Calculated properties

r²SCAN gives Cu4AuGa2 (space group Immm) a n(Cu 3d) per atom summed over filled states of 9.7, a mean energy of the filled copper 3d states measured from the Fermi level of -3.21 eV, a n(Au 5d) per atom summed over filled states of 9.6, a mean energy of the filled gold 5d states measured from the Fermi level of -5.01 eV, a n(Ga 4s) per atom summed over filled states of 1.3 and a mean energy of the filled gallium 4s states measured from the Fermi level of -6.77 eV.
r²SCAN+rVV10 gives RbPmMgBr6 (space group P-31c) a n(Rb 4p) per atom summed over filled states of 6.0, a centre of gravity of the occupied Rb 4p states with respect to the top of the valence band of -8.71 eV, a n(Pm 5d) per atom summed over filled states of 1.7, a n(Br 4p) per atom summed over filled states of 5.6 and a centre of gravity of the occupied Br 4p states with respect to the top of the valence band of -0.97 eV.
r²SCAN gives Mn6Fe6GeSi3 (space group R-3m) a n(Ge 4p) per atom summed over filled states of 3.3, a mean energy of the filled germanium 4p states measured from the Fermi level of -4.66 eV, a n(Si 3p) per atom summed over filled states of 3.2 and a mean energy of the filled silicon 3p states measured from the Fermi level of -4.61 eV.
r²SCAN gives Mg2CuZn (space group Cmcm) a n(Cu 3d) per atom summed over filled states of 9.8, a mean energy of the filled copper 3d states measured from the Fermi level of -3.43 eV, a n(Zn 3d) per atom summed over filled states of 10 and a mean energy of the filled zinc 3d states measured from the Fermi level of -7.71 eV.
r²SCAN gives TlBa2NpO6 (space group C2/m) a n(Np 6d) per atom summed over filled states of 1.8, a centre of gravity of the occupied Np 6d states with respect to the top of the valence band of -3.69 eV, a n(Np 5f) per atom summed over filled states of 3.5, a centre of gravity of the occupied Np 5f states with respect to the top of the valence band of -2.51 eV, a n(O 2p) per atom summed over filled states of 4.8 and a centre of gravity of the occupied O 2p states with respect to the top of the valence band of -2.51 eV.
r²SCAN predicts that Y3VB7 (space group Cmcm) has a n(Y 4d) per atom summed over filled states of 2.0, a mean energy of the filled yttrium 4d states measured from the Fermi level of -2.80 eV, a n(V 3d) per atom summed over filled states of 3.7, a mean energy of the filled vanadium 3d states measured from the Fermi level of -1.97 eV, a n(B 2p) per atom summed over filled states of 2.5 and a mean energy of the filled boron 2p states measured from the Fermi level of -3.39 eV.
r²SCAN predicts that Ca5Al2 (space group Ibam) has a n(Al 3p) per atom summed over filled states of 3.8 and a mean energy of the filled aluminum 3p states measured from the Fermi level of -0.94 eV.
r²SCAN+U gives Dy2NiMnO6 (space group P21/c) a n(Dy 5d) per atom summed over filled states of 1.2, a centre of gravity of the occupied Dy 5d states with respect to the top of the valence band of -3.29 eV, a n(Ni 3d) per atom summed over filled states of 8.2, a centre of gravity of the occupied Ni 3d states with respect to the top of the valence band of -2.79 eV, a n(Mn 3d) per atom summed over filled states of 4.8 and a centre of gravity of the occupied Mn 3d states with respect to the top of the valence band of -4.01 eV.
r²SCAN+U predicts that NaV3O7 (space group C2) has a n(V 3d) per atom summed over filled states of 2.9, a centre of gravity of the occupied V 3d states with respect to the top of the valence band of -4.32 eV, a n(O 2p) per atom summed over filled states of 4.8 and a centre of gravity of the occupied O 2p states with respect to the top of the valence band of -4.08 eV.
r²SCAN+rVV10 predicts that GeTeSe (space group C2/m) has a n(Ge 4s) per atom summed over filled states of 1.4, a mean energy of the filled germanium 4s states measured from the Fermi level of -9.97 eV, a n(Ge 4p) per atom summed over filled states of 2.3, a n(Te 5s) per atom summed over filled states of 1.8, a mean energy of the filled tellurium 5s states measured from the Fermi level of -11.53 eV and a n(Te 5p) per atom summed over filled states of 4.1.
r²SCAN predicts that Ag6InGa8 (space group R-3) has a n(Ga 4s) per atom summed over filled states of 1.2, a mean energy of the filled gallium 4s states measured from the Fermi level of -6.28 eV, a n(Ga 4p) per atom summed over filled states of 2.2 and a mean energy of the filled gallium 4p states measured from the Fermi level of -4.00 eV.
r²SCAN predicts that Ta4Fe7Si6 (space group Im-3m) has a n(Ta 5d) per atom summed over filled states of 4.1, a mean energy of the filled tantalum 5d states measured from the Fermi level of -3.56 eV, a n(Fe 3d) per atom summed over filled states of 7.0, a mean energy of the filled iron 3d states measured from the Fermi level of -2.41 eV, a n(Si 3p) per atom summed over filled states of 3.0 and a mean energy of the filled silicon 3p states measured from the Fermi level of -4.55 eV.
r²SCAN gives La3PtIn11 (space group P4/mmm) a n(La 5d) per atom summed over filled states of 2.5, a mean energy of the filled lanthanum 5d states measured from the Fermi level of -2.24 eV, a n(La 4f) per atom summed over filled states of 0.1, a mean energy of the filled lanthanum 4f states measured from the Fermi level of -1.19 eV, a n(Pt 5d) per atom summed over filled states of 9.0 and a mean energy of the filled platinum 5d states measured from the Fermi level of -3.73 eV.
r²SCAN predicts that ScAgAuZn (space group F-43m) has a n(Zn 3d) per atom summed over filled states of 10 and a mean energy of the filled zinc 3d states measured from the Fermi level of -7.47 eV.
r²SCAN+rVV10 gives C4H10Cl4O2W (space group Cc) a n(W 5d) per atom summed over filled states of 3.9, a centre of gravity of the occupied W 5d states with respect to the top of the valence band of -3.43 eV, a n(H 1s) per atom summed over filled states of 0.6, a centre of gravity of the occupied H 1s states with respect to the top of the valence band of -6.39 eV, a n(C 2p) per atom summed over filled states of 2.8 and a centre of gravity of the occupied C 2p states with respect to the top of the valence band of -6.85 eV.
r²SCAN predicts that LaCoN3 (space group P-1) has a n(N 2p) per atom summed over filled states of 3.4 and a centre of gravity of the occupied N 2p states with respect to the top of the valence band of -5.54 eV.
r²SCAN predicts that Ca2CuFeO3S (space group P4/nmm) has a n(Cu 3d) per atom summed over filled states of 9.8, a centre of gravity of the occupied Cu 3d states with respect to the top of the valence band of -2.09 eV, a n(Fe 3d) per atom summed over filled states of 5.9, a centre of gravity of the occupied Fe 3d states with respect to the top of the valence band of -4.86 eV, a n(O 2p) per atom summed over filled states of 5.3 and a centre of gravity of the occupied O 2p states with respect to the top of the valence band of -4.11 eV.
r²SCAN+rVV10 predicts that C18H18AuN6NaO2S6 (space group P-1) has a n(Au 5d) per atom summed over filled states of 9.1, a centre of gravity of the occupied Au 5d states with respect to the top of the valence band of -5.05 eV, a n(C 2p) per atom summed over filled states of 2.7, a centre of gravity of the occupied C 2p states with respect to the top of the valence band of -5.96 eV, a n(O 2p) per atom summed over filled states of 4.7 and a centre of gravity of the occupied O 2p states with respect to the top of the valence band of -4.08 eV.
r²SCAN gives HfTaO3N (space group P21) a n(Hf 5d) per atom summed over filled states of 1.7, a centre of gravity of the occupied Hf 5d states with respect to the top of the valence band of -3.80 eV, a n(Ta 5d) per atom summed over filled states of 2.4, a centre of gravity of the occupied Ta 5d states with respect to the top of the valence band of -3.94 eV, a n(O 2p) per atom summed over filled states of 4.9 and a centre of gravity of the occupied O 2p states with respect to the top of the valence band of -3.33 eV.
r²SCAN predicts that Ca2YAgAu2In3 (space group Amm2) has a n(In 5s) per atom summed over filled states of 1.4, a mean energy of the filled indium 5s states measured from the Fermi level of -5.57 eV, a n(In 5p) per atom summed over filled states of 2.6 and a mean energy of the filled indium 5p states measured from the Fermi level of -2.35 eV.
r²SCAN gives CePtGa3 (space group I4mm) a n(Ga 4s) per atom summed over filled states of 1.1, a mean energy of the filled gallium 4s states measured from the Fermi level of -6.54 eV, a n(Ga 4p) per atom summed over filled states of 2.1 and a mean energy of the filled gallium 4p states measured from the Fermi level of -3.23 eV.
r²SCAN gives KAgP2O6 (space group P21/c) a n(O 2p) per atom summed over filled states of 5.0 and a centre of gravity of the occupied O 2p states with respect to the top of the valence band of -4.03 eV.
r²SCAN predicts that AgMoO3F (space group P21/m) has a n(Ag 4d) per atom summed over filled states of 9.8, a centre of gravity of the occupied Ag 4d states with respect to the top of the valence band of -1.19 eV, a n(Mo 4d) per atom summed over filled states of 3.4, a centre of gravity of the occupied Mo 4d states with respect to the top of the valence band of -5.08 eV, a n(O 2p) per atom summed over filled states of 4.7 and a centre of gravity of the occupied O 2p states with respect to the top of the valence band of -3.57 eV.
r²SCAN predicts that Ca4Mn3RuSi4 (space group P-4m2) has a n(Mn 3d) per atom summed over filled states of 5.6, a mean energy of the filled manganese 3d states measured from the Fermi level of -3.19 eV, a n(Ru 4d) per atom summed over filled states of 7.7, a mean energy of the filled ruthenium 4d states measured from the Fermi level of -2.54 eV, a n(Si 3p) per atom summed over filled states of 3.8 and a mean energy of the filled silicon 3p states measured from the Fermi level of -2.68 eV.
r²SCAN predicts that Sr2NiScPO3 (space group P4/nmm) has a n(O 2p) per atom summed over filled states of 5.2 and a mean energy of the filled oxygen 2p states measured from the Fermi level of -3.98 eV.
r²SCAN gives La2YPd9 (space group P4/mmm) a n(La 5d) per atom summed over filled states of 2.2, a mean energy of the filled lanthanum 5d states measured from the Fermi level of -2.96 eV, a n(La 4f) per atom summed over filled states of 0.3, a mean energy of the filled lanthanum 4f states measured from the Fermi level of -2.44 eV, a n(Y 4d) per atom summed over filled states of 1.9 and a mean energy of the filled yttrium 4d states measured from the Fermi level of -2.81 eV.
r²SCAN predicts that ordered Hf0.5Zr0.5PdCuAl (space group P-4m2) has a n(Hf 5d) per atom summed over filled states of 3.2, a mean energy of the filled hafnium 5d states measured from the Fermi level of -2.78 eV, a n(Zr 4d) per atom summed over filled states of 3.2, a mean energy of the filled zirconium 4d states measured from the Fermi level of -2.53 eV, a n(Pd 4d) per atom summed over filled states of 9.2 and a mean energy of the filled palladium 4d states measured from the Fermi level of -3.92 eV.
r²SCAN+rVV10 gives C4H16I4N2O2Pb (space group P21/c) a n(I 5p) per atom summed over filled states of 5.5 and a centre of gravity of the occupied I 5p states with respect to the top of the valence band of -1.38 eV.
r²SCAN+U predicts that Ba4SrFe5O15 (space group P4/mmm) has a n(Ba 5p) per atom summed over filled states of 5.9, a mean energy of the filled barium 5p states measured from the Fermi level of -9.98 eV, a n(Fe 3d) per atom summed over filled states of 5.6, a mean energy of the filled iron 3d states measured from the Fermi level of -5.92 eV, a n(O 2p) per atom summed over filled states of 5.1 and a mean energy of the filled oxygen 2p states measured from the Fermi level of -2.23 eV.
r²SCAN predicts that Pd5Au4Al4 (space group I4/m) has a n(Pd 4d) per atom summed over filled states of 9.4, a mean energy of the filled palladium 4d states measured from the Fermi level of -3.39 eV, a n(Au 5d) per atom summed over filled states of 9.6, a mean energy of the filled gold 5d states measured from the Fermi level of -5.33 eV, a n(Al 3p) per atom summed over filled states of 2.2 and a mean energy of the filled aluminum 3p states measured from the Fermi level of -4.42 eV.
r²SCAN gives Y3Fe2Ge4 (space group C2/m) a n(Y 4d) per atom summed over filled states of 2.2, a mean energy of the filled yttrium 4d states measured from the Fermi level of -2.59 eV, a n(Fe 3d) per atom summed over filled states of 6.8, a mean energy of the filled iron 3d states measured from the Fermi level of -2.50 eV, a n(Ge 4s) per atom summed over filled states of 1.4 and a mean energy of the filled germanium 4s states measured from the Fermi level of -9.01 eV.
r²SCAN gives Y5In2O2 (space group Imma) a n(Y 4d) per atom summed over filled states of 1.8, a mean energy of the filled yttrium 4d states measured from the Fermi level of -2.63 eV, a n(In 5s) per atom summed over filled states of 1.2, a mean energy of the filled indium 5s states measured from the Fermi level of -5.91 eV, a n(In 5p) per atom summed over filled states of 2.6 and a mean energy of the filled indium 5p states measured from the Fermi level of -1.78 eV.